| compound | space group | system | theory | calculated band gap [eV] |
|---|---|---|---|---|
| Ba2 Ga1 Ir1 | R3m, no. 160 | - | HSE12s | 0.00 |
| Ca1 Cu1 Pd1 Zn1 | R3m, no. 160 | - | v2-sregTM | 0.00 |
| Mo1 S1 Se3 W1 | P2₁/m, no. 11 | freestanding sheet, 1 monolayer | rev-vdW-DF2 | 1.60 |
| Ca2 Cd1 O3 | - | thin film exposing the (001) face, ~10 Å slab cut parallel to {110} of the cubic parent structure, with Mg occupying the outermost Ca sites | r2SCAN | 1.53 |